Calculated properties

Experiment gives Ni3S2 (R32) a formation enthalpy of -210 kJ/mol. At the PET-OMat-S (machine-learned potential) level, rhombohedral Ni3S2 (trinickel disulfide) (space group R32) shows a ΔH_f of -0.36 eV/atom. At the PBE level, trigonal Al3PAsSb (space group P3m1) shows a ΔH_f of -0.37 eV/atom. At the PBE level, monoclinic SnCSi4 (space group Cm) (remark: doubtful: it includes the strain energy of another functional's geometry) shows a ΔH_f of 0.44 eV/atom. At the PBE level, SrPt5 (space group P6/mmm) shows a ΔH_f of -0.54 eV/atom. According to PET-MAD-S 1.6 (machine-learned potential), orthorhombic ZrTiW2N2 (space group Amm2) (remark: doubtful: the cell's symmetry or starting geometry may have kept it from a lower structure) has a ΔH_f of -0.80 eV/atom. As measured, AlCu (η2, C2/m) has a formation enthalpy of -39.9 kJ/mol. According to PBEsol, AlCu (space group P-6m2) (remark: doubtful: it includes the strain energy of another functional's geometry) has a ΔH_f of -0.13 eV/atom. At the PBE level, Ti4Mo3WC4N4 (space group P3m1) shows a ΔH_f of -0.68 eV/atom. At the PET-MAD-S 1.6 (machine-learned potential) level, orthorhombic HfTiN (space group Cmmm) shows a ΔH_f of -1.41 eV/atom. According to PET-MAD-S 1.6 (machine-learned potential), a sheet of monoclinic Hf2ZrSe4Te2 (space group C2/m) (1 monolayer) (remark: doubtful: it includes the strain energy of another functional's geometry) has a ΔH_f of -1.35 eV/atom. According to PBE, hexagonal WMoN2 (space group P63/mmc) (remark: doubtful: it includes the strain energy of another functional's geometry) has a ΔH_f of -0.44 eV/atom. At the PET-OMAD-S (machine-learned potential) level, Pt2Pd2GeSi3 (space group Pm) shows a ΔH_f of -0.64 eV/atom. At the PBEsol level, CsBaI3 (space group Pnma) shows a ΔH_f of -1.91 eV/atom. In the lab, MoO2 (P42/mnm) shows a formation enthalpy of -130 kcal/mol (tetragonal, TiO2 type, 298 K). According to r2SCAN, rutile molybdenum dioxide (space group P42/mnm) has a ΔH_f of -2.08 eV/atom. According to MACE-MPA-0 (machine-learned potential), rhombohedral Sc3GaO6 (space group R-3) has a ΔH_f of -3.17 eV/atom. In experiments on NbN (ε, hexagonal, P63/mmc), the formation enthalpy is -234 kJ/mol. According to PBE, WC-type niobium mononitride has a ΔH_f of -1.18 eV/atom. At the PBEsol level, orthorhombic CoPt2Ni (space group Cmmm) shows a ΔH_f of -0.08 eV/atom. According to LDA, In6Ga6Te2SSe9 (space group P31m) (remark: doubtful: it includes the strain energy of another functional's geometry) has a ΔH_f of -0.46 eV/atom. When Na2S (cubic, Fm-3m) is measured, the formation enthalpy is -372 kJ/mol (298 K). At the MACE-MPA-0+D3(BJ) (machine-learned potential) level, anticotunnite sodium sulphide shows a ΔH_f of -1.17 eV/atom. At the LDA level, Hg7SeSTe5 (space group Cm) shows a ΔH_f of -0.15 eV/atom. At the MACE-MPA-0 (machine-learned potential) level, orthorhombic Hf3SnSi2Ge2O16 (space group Pmm2) shows a ΔH_f of -2.65 eV/atom. According to PBE+D3(BJ), a sheet of tetragonal LiOH (lithium hydroxide) (space group P4/nmm) (1 monolayer) has a ΔH_f of -1.55 eV/atom. Experimentally, GeO2 (P3221) has a formation enthalpy of -540.1 kJ/mol (quartz form, 298 K). At the SevenNet-0+D3(BJ) (machine-learned potential) level, α-quartz germania shows a ΔH_f of -1.70 eV/atom. At the PBEsol level, orthorhombic TiTaSi4 (space group F222) shows a ΔH_f of -0.63 eV/atom. At the r2SCAN level, In2Ga2PAs2Sb (space group Pmm2) (remark: doubtful: it includes the strain energy of another functional's geometry) shows a ΔH_f of -0.33 eV/atom. At the AM05 level, orthorhombic In6P4SbAs (space group C222) (remark: doubtful: it includes the strain energy of another functional's geometry) shows a ΔH_f of -0.17 eV/atom. According to MACE-MPA-0+D3(BJ) (machine-learned potential), monoclinic LiBi7SbInTe14 (space group Pm) has a ΔH_f of -0.30 eV/atom. According to r2SCAN, MgZn4S4O (space group Imm2) has a ΔH_f of -1.27 eV/atom. According to r2SCAN+rVV10, orthorhombic Ta2NbCN2 (space group Amm2) (remark: doubtful: it includes the strain energy of another functional's geometry) has a ΔH_f of -1.10 eV/atom. According to vdW-DF-C09, SnC (space group P63mc) (remark: doubtful: it includes the strain energy of another functional's geometry) has a ΔH_f of 0.81 eV/atom. At the r2SCAN level, WIr2 (space group Fd-3m) shows a ΔH_f of 0.34 eV/atom. According to SevenNet-l3i5 (machine-learned potential), Ge5SiAsP5 (space group Cm) (remark: doubtful: it includes the strain energy of another functional's geometry) has a ΔH_f of -0.01 eV/atom. At the PET-OMat-S (machine-learned potential) level, monoclinic Na4MnNiCl8 (space group P2/m) shows a ΔH_f of -1.55 eV/atom.